Computed values

film of Pt₃Ca on a-ZrO₂ / r2SCAN (remark: a learned potential made the glass; this method failed a lab check: effective work function on HfO₂) / effective work function 4.131 eV